SevenNet-0 (machine-learned potential) run on MgZnO2 (space group P3m1), neutral F interstitial, 36-atom cell, from the pure elements finished: formation energy E_f = -0.99 eV
DFT-LDA run on InAl₂As₂P (space group P3m1), neutral In-on-P antisite defect, relative to the pure elements, supercell of 54 atoms (remark: doubtful: it includes the strain energy of another functional's geometry) finished: formation energy E_f = 2.70 eV
PET-OMat-S+D3(BJ) (machine-learned potential) run on InAlO₃ (indium aluminum oxide) (space group P6₃/mmc), neutral In self-interstitial, relative to the pure elements, supercell of 30 atoms finished: formation energy E_f = 6.35 eV
r2SCAN+rVV10 run on r-boron nitride (space group R3m), neutral interstitial O atom, N-rich limit, 50-atom supercell finished: formation energy E_f = 1.66 eV
DFT (PBE) run on Ta-Ru compound TaRu₃ (space group Pm-3m), neutral vacancy on the Ru sublattice, Ru-rich limit, 32-atom supercell finished: formation energy E_f = 2.39 eV
DFT (PBEsol) run on InAl3N3P (space group Cm), neutral N vacancy (site 2 of 3), 24-atom cell, from the pure elements finished: formation energy E_f = 2.88 eV
PW91 run on SnGe₃Si₈ (space group P3m1), neutral vacancy on the Ge sublattice (site 2 of 3), relative to the pure elements, supercell of 36 atoms (remark: doubtful: it includes the strain energy of another functional's geometry) finished: formation energy E_f = 2.80 eV
DFT (PBEsol) run on Hf₄ZrCN₄ (space group Cm), neutral vacancy on the Hf sublattice (site 2 of 4), relative to the pure elements, supercell of 30 atoms finished: formation energy E_f = 5.38 eV
DFT (PBEsol) run on TiMoN (space group P3m1), neutral Ti-on-Mo antisite, 27-atom cell, from the pure elements finished: formation energy E_f = -1.59 eV
rSCAN run on Ga₂AlSb₃ (gallium aluminum antimonide) (space group P3m1), neutral Al self-interstitial, relative to the pure elements, supercell of 24 atoms (remark: doubtful: it includes the strain energy of another functional's geometry) finished: formation energy E_f = 1.65 eV
SevenNet-l3i5 (machine-learned potential) run on SnGeSi6O16 (space group C2), neutral O vacancy (site 3 of 8), 24-atom cell, from the pure elements finished: formation energy E_f = 3.79 eV
PET-OMat-S+D3(BJ) (machine-learned potential) run on ordered Hf₀.₂₅Zr₀.₅Ti₀.₂₅O₂ (space group I-4), neutral vacancy on the Hf sublattice, relative to the pure elements, supercell of 48 atoms finished: formation energy E_f = 16.78 eV
DFT (r2SCAN) run on WMoCSi (space group P3m1), neutral W vacancy, 36-atom cell, from the pure elements finished: formation energy E_f = 3.08 eV
DFT (r2SCAN) run on ThTe₂I₂ (space group C2/m), neutral vacancy on the Th sublattice, relative to the pure elements, supercell of 30 atoms (remark: doubtful: it includes the strain energy of another functional's geometry) finished: formation energy E_f = 6.89 eV
PBE+D3(BJ) run on L12 Ag₃In, neutral In-on-Ag antisite defect, Ag-rich limit, 32-atom supercell (remark: doubtful: it includes the strain energy of another functional's geometry) finished: formation energy E_f = 0.17 eV
SevenNet-l3i5+D3(BJ) (machine-learned potential) run on ordered Sc₀.₅In₀.₂₅Al₀.₂₅N (space group R-3m), neutral vacancy on the Sc sublattice, relative to the pure elements, supercell of 32 atoms finished: formation energy E_f = 7.25 eV
DFT (PBE) run on Ba₃Hf₂SnO₉ (barium hafnium tin oxide) (space group P-3m1), neutral vacancy on the Ba sublattice (site 2 of 2), relative to the pure elements, supercell of 30 atoms finished: formation energy E_f = 8.60 eV
PET-OMat-S+D3(BJ) (machine-learned potential) run on ordered GaTe₀.₅Se₀.₅ (space group P3m1), neutral vacancy on the Ga sublattice (site 1 of 8), relative to the pure elements, supercell of 48 atoms finished: formation energy E_f = 2.56 eV
DFT-LDA run on ordered Sc₀.₂₅Al₀.₇₅N (space group Pm-3m), neutral Al-on-Sc antisite defect, relative to the pure elements, supercell of 32 atoms (remark: doubtful: it includes the strain energy of another functional's geometry) finished: formation energy E_f = 0.19 eV
RPBE run on NiH (nickel monohydride) (space group Fm-3m), neutral interstitial B atom, H-rich limit, 32-atom supercell finished: formation energy E_f = 0.91 eV
MACE-MPA-0 (machine-learned potential) run on ordered Sn₀.₈Ge₀.₂Se₀.₂Te₀.₈ (space group Cm), neutral Ge self-interstitial, relative to the pure elements, supercell of 30 atoms finished: formation energy E_f = 1.47 eV
DFT (PBE) run on Sb4Se3Te3 (space group P1), neutral Te-on-Sb antisite (site 3 of 4), 30-atom cell, from the pure elements finished: formation energy E_f = 1.02 eV
DFT (PBE) run on ordered W₀.₅Mo₀.₅Si₂ (space group P2), neutral vacancy on the W sublattice (site 1 of 3), relative to the pure elements, supercell of 36 atoms finished: formation energy E_f = 2.26 eV
DFT (PBEsol) run on ordered Sn₀.₃₇₅Si₀.₆₂₅ (space group P-43m), neutral Sn-on-Si antisite defect (next to 1 Si and 3 Sn), Sn-rich limit, 32-atom supercell (remark: doubtful: it includes the strain energy of another functional's geometry) finished: formation energy E_f = 0.26 eV
DFT (r2SCAN) run on GaAlP2 (space group R3m), neutral Ga vacancy, 28-atom cell, from the pure elements (remark: doubtful: it includes the strain energy of another functional's geometry) finished: formation energy E_f = 3.35 eV
DFT (PBE) run on filled skutterudite LaFe₄Sb₁₂, neutral vacancy on the Fe sublattice, relative to the pure elements, supercell of 34 atoms finished: formation energy E_f = 1.20 eV
DFT-LDA run on MoSTe (space group P3m1), neutral Mo-on-Te antisite defect (site 2 of 4), relative to the pure elements, supercell of 36 atoms (remark: doubtful: it includes the strain energy of another functional's geometry) finished: formation energy E_f = 4.04 eV
SevenNet-l3i5 (machine-learned potential) run on Mg₂CdZn₃O₆ (magnesium cadmium zinc oxide) (space group P3m1), neutral vacancy on the O sublattice (site 2 of 6), relative to the pure elements, supercell of 48 atoms finished: formation energy E_f = 3.86 eV
DFT (PBE) run on CoNiSi4 (space group R-3m), neutral Ni interstitial, 24-atom cell, from the pure elements (remark: doubtful: it includes the strain energy of another functional's geometry) finished: formation energy E_f = 0.88 eV
DFT (PBEsol) run on SrAl₂Si₂ (strontium aluminum silicide) (space group P-3m1), neutral Al-on-Si antisite defect, relative to the pure elements, supercell of 30 atoms finished: formation energy E_f = 1.30 eV
DFT (r2SCAN) run on ScCu₂N₂Cl (space group P-6m2), neutral vacancy on the N sublattice, relative to the pure elements, supercell of 24 atoms (remark: doubtful: it includes the strain energy of another functional's geometry) finished: formation energy E_f = -1.14 eV
PET-OMat-S (machine-learned potential) run on Sr₂SnS₄ (strontium tin sulfide) (space group Ama2), neutral vacancy on the Sr sublattice (7-fold site), relative to the pure elements, supercell of 28 atoms finished: formation energy E_f = 5.71 eV